1. (101) surface of α-cristobalite SiO2 with Si-CH3 groups at a coverage of 4.9 nm⁻², O atom (in C5H8O2; bonded to H and C; donating an H bond to O) of reacted acetylacetone (enol) (turned into C6H11O2 (with CH3 from the slab, on Si)), adsorbed at a surface density of 0.61 × 10¹⁴ per cm²: r²SCAN+rVV10 (remark: other products may be lower) oxygen–hydrogen bond length 0.97 Å, oxygen–carbon bond length 1.36 Å, donated H-bond length (H···O) 1.94 Å, vertical position with respect to the top non-H surface atom prior to adsorption 0.6 Å